Calculated properties

| compound | symmetry | method | result |
|---|---|---|---|
| tetragonal Ti₄TaRh₃ | P4/mmm, no. 123 | r2SCAN+rVV10 | volume 15.2 Å³/atom |
| cubic MnNb | Pm3̄m, no. 221 | DFT-LDA | bulk modulus 256 GPa |
| triclinic Sc₂SnSi₃O₁₁ | P1, no. 1 | r2SCAN+D3(BJ) | mean electron effective mass 0.79 m_e |
| trigonal ZrSi₂O₆ | P3̄1m, no. 162 | DFT (PBEsol) | bulk modulus 257 GPa |